Computed values

gaseous Pt(OH)⁺, triplet, cation of: hydroxoplatinum
functional: ωB97X-D3(BJ)
zero-point energy: 0.328 eV

InGaZnO4 in a low-density amorphous state at 5.53 g/cm³, O atom (bonded to 1 In and 2 Ga; 2.64 Å from the defect) at an O vacancy (charge 0; the missing O was bonded to 2 In and 1 Ga; nearest metals Ga at 1.8 Å, In at 1.8 Å, In at 2.7 Å, Ga at 2.9 Å and Zn at 3.3 Å)
functional: r²SCAN
remark: such values missed their lab check; a learned potential made the glass
¹⁷O quadrupole coupling constant (C_Q): 5.49 MHz
EFG tensor asymmetry: 0.10

corundum vanadium(III) oxide (R-3c)
functional: RPBE//rev-vdW-DF2
remark: not checked against measurements; open d shells are described poorly without a U
formation energy: -2.1 eV atom⁻¹
observed: formation enthalpy = -1219 kJ/mol (298 K)

substitutional P at a top-layer Al site of the Al/Ru-terminated RuAl(110) surface
functional: r2SCAN+rVV10 on rescaled rev-vdW-DF2 geometries
remark: the same calculation in rev-vdW-DF2 missed its lab check on pure metals; the slab may have a lower magnetic state
substitution energy E_sub with PH3 gas minus 3/2 H2 as the P reservoir and solid Al as the Al reservoir: -0.96 eV
segregation energy E_seg with respect to the same type of site at a depth of 4.2 Å (negative if this site is favoured): -0.65 eV

La-substituted polar orthorhombic ZrO2 with La on 6.25% of cation sites and 1.56% of the O sites vacant to compensate it, film orientation (111), biaxial strain -2%, alloy model: one Zr30La2O63 SQS, domain state: single, tensor axes: 1 = long axis, 3 = P direction from the fluorite reference
functional: GGA-PBEsol
remark: not checked against measurements
d33,eff of a clamped film along the film normal: -6.22 pm/V

bare hexagonal La2O3(0001), C atom (in C2H6N; bonded to 3 H and N) of the adsorbed product of the step SiMe3(NMe2) → SiMe3* + NMe2*, coverage 0.83 per nm²
functional: r2SCAN on r2SCAN+rVV10 geometries
remark: the product may have lower forms
initial-state Bader charge of C (no core hole): 0.39 e

dissociative electron attachment to gas-phase Cr(OH) giving Cr⁻ + OH
functional: r2SCAN-D4//ωB97X-D3(BJ)
remark: not checked against measurements
0 K thermochemical threshold energy: 3.29 eV

adsorbate-free Ru (0001) facet, C atom (bonded to 3 H and C; one of 3 alike) of intact adsorbed GaEt3, coverage 0.99 × 10¹⁴ cm⁻²
functional: RPBE ΔSCF on r2SCAN+rVV10 geometries
remark: its lab check passed, but had no case like this; at best metastable, as a reacted form is lower
C 1s binding energy (referenced to the Fermi level, calibrated to one measured line): 284.45 eV